DFT results

trigonal CsIrS₂ [P3̄m1, no. 164] by DFT (LDA) → lowest zone-center optical phonon frequency (negative if imaginary) 61.76 cm⁻¹